{"compound": "BaSrRhPdB2N2", "space_group": "P-4m2", "method": "r²SCAN", "total magnetic moment per atom [μB/atom]": 0.00}
{"compound": "Hf2N6RbZr3", "space_group": "P-3m1", "method": "r²SCAN", "fraction of the Wulff shape covered by the predominant {hkl} family [%]": 65, "elongation of the equilibrium morphology": 1, "Wadell sphericity of the Wulff polyhedron": 0.64, "formation energy ΔEf for a 5 nm crystallite [eV atom⁻¹]": -1.620}